| formula | symmetry | system | functional | remark | result |
|---|---|---|---|---|---|
| diffusive transport of boron along the Rh(111)/TiN(111) coincidence interface (TiN terminated by N) | - | matched at 16:13 surface cells, rotated by 13.9°, TiN strained by -0.4% and -0.4% | RPBE | the same calculation in r2SCAN missed its lab check; an idealized interface | ΔE_sub of B relative to the most stable B state there 0.31 eV; interstitial boron energy relative to the most stable boron state there 0.00 eV |
| GaF3(01-12) (5-fold-coordinated site) | - | reaction Ga* + 3 F* + 3 H(Me2amd)(g) → Ga vacancy + Ga(Me2amd)3(g) + 3 HF(g) (Me2amd = N,N'-dimethylacetamidinate) at a top Ga atom (originally bonded to 5 F), 2.01 nm² cell | ωB97M-V//r2SCAN+rVV10 | r2SCAN+rVV10 missed its lab check on which materials etch | overall reaction energy per atom removed 4.66 eV |
| LiNbO3-type lithium metatantalate | - | Au_Ta, with the pure elements as reservoirs | HSE06 | a hybrid suits this metal reservoir poorly; not checked against measurements | formation energy (EF = Eg/2) 12.71 eV; lowest-formation-energy charge state at midgap -2 e; E_form at the VBM (q = +4) 9.89 eV; E_form at the VBM (q = +3) 10.39 eV; E_form at the VBM (q = +2) 11.04 eV; E_form at the VBM (q = +1) 11.91 eV |
| tungsten silicide | I4/mmm | freestanding 2-nm-diameter nanowire oriented along the [110] direction, 106 atoms per repeat, as W36Si70 | r²SCAN | - | DOS at EF 0.409 states/(eV atom) |
| aqueous-phase [Cr(HSO4)(H2O)5]2+ | - | octahedral, quartet, ligand bound by 1 sulfuryl O, protonated at sulfuryl O; ligand, in any protonation state: sulfate | B3LYP-D4/C-PCM with no outer waters | - | max. harmonic vib. freq. 3783 cm^-1 |
| amorphous HfO2 on amorphous In2O3 | - | O atom (bonded to 2 In at 2.11 to 2.16 Å and 2 Hf at 2.20 to 2.25 Å; 2.4 Å from the defect's centre; 0.2 Å into the amorphous In2O3 from the interface) at an O vacancy (charge 0; 1.3 Å into the amorphous In2O3 from the interface) in a stack | PBEsol ΔSCF on HSE06 geometries | atoms' shifts narrowly missed their lab check; one small model of the interface | O 1s CLS vs. mean BE inside defect-free a-In2O3 0.50 eV; O 1s core-level shift in the initial-state approximation, relative to the average for atoms inside the amorphous In2O3 in the absence of the defect 0.37 eV; core-hole relaxation contribution to the O 1s chemical shift vs. the defect-free a-In2O3 interior average 0.13 eV |
| reaction Ir(MeCp)(chd)* + H* → Ir(chd)* + MeCpH* on Ir(100) | - | MeCpH: 1-methylcyclopentadiene, chd: 1,3-cyclohexadiene | harmonic transition-state theory on RPBE//rev-vdW-DF2 | the saddle is only one stage's, and another may be higher; the barrier may be far too high, as the path may not begin at the reactant's lowest pose; DFT didn't follow the whole path | common logarithm of the rate constant of the back reaction in s⁻¹ per site, at 300 °C and unit coverages -3.5 |
| reaction Al(iPr-amd)(CH3)2* → Al(iPr-amd)(CH3)* + CH3* on Al/Cu-terminated η2-CuAl(001) (axes b < c < a) | - | iPr-amd: N,N'-diisopropylacetamidinate | rev-vdW-DF2 | - | r(Al···C) of the scissile bond in the transition structure 2.52 Å; rigid-slab imaginary frequency at the first-order saddle point, given as a positive number 40 cm^-1; net Bader charge of the adsorbate at the transition state -0.41 e; zero-point energy contribution to the forward activation barrier 0.02 eV |
| bare β-Ga2O3 (010) surface | - | N atom (bonded to 2 C and Si, and to Ga of the surface) of intact adsorbed SiMe3(NMe2), coverage 0.73 per nm² | r2SCAN ΔSCF on r2SCAN+rVV10 geometries | not checked against measurements; the surface is metastable, as it has a lower form | N 1s core-level shift relative to N bonded to 2 C and one Si in gas-phase SiMe3(NMe2) 1.86 eV; ΔBE_initial(N 1s) vs. N bonded to 2 C and Si in SiMe3(NMe2)(g) 3.35 eV; relaxation contribution to the N 1s XPS chemical shift (referenced to N with 2 C and one Si as bonded neighbors in TMSDMA vapor) -1.49 eV |
| trimolybdenum silicide | Pm-3n | Rh_Si, rich limits set by the pure elements or spontaneous vacancies, ignoring other compounds | PBEsol on r2SCAN geometries | not checked against measurements | solution energy of Rh under Mo-rich conditions, relative to bulk Rh -0.07 eV; solution energy of Rh under Si-rich conditions, relative to bulk Rh 1.41 eV |
| an extra C atom in amorphous TaC | - | in one cell, at the most stable site, with nearby atoms Ta 2.12, Ta 2.16, Ta 2.27, Ta 2.29, Ta 2.34 Å away, without zero-point energy | PBEsol on rescaled r2SCAN geometries | not checked against measurements; a learned potential made the glass | dissolution energy at the most stable site, per atom, with diamond as reference -0.11 eV |
| SiC | P63mc | Ge on Si's site at the C core of the basal 30° Shockley partial, 4H polytype, Burgers vector 1/3⟨1-100⟩, line along ⟨11-20⟩, glide plane (0001), core structure: glide set, with its core atoms paired along the line, one defect per 12.3 Å of line | HSE06 on r2SCAN geometries | the same calculation in r2SCAN missed its lab check in Si | Eb to the dislocation (Eb > 0 attractive), EF − E_VBM = 0.46 eV 0.26 eV; Eb to the dislocation (Eb > 0 attractive), EF − E_VBM = 2.39 eV 0.26 eV |